Computed values

Ru(0001), with a full layer of H in fcc hollows, surface Ru atom (bonded to 3 H and 9 Ru, and to Co of the adsorbate; level with the adsorbate-free surface's top heavy atom) beside reacted Co(CO)3(NO) (turned into C3HCoNO4 (with H from the slab, on H and Ru)), coverage 0.99 per nm² by r2SCAN+rVV10 (remark: other products may be lower) => length of the shortest ruthenium–hydrogen bond 1.81 Å, maximum Ru–H bond length 1.84 Å, minimum Ru–Ru bond length 2.64 Å, length of the longest ruthenium–ruthenium bond 2.74 Å, Ru–Co bond length to the adsorbate 2.98 Å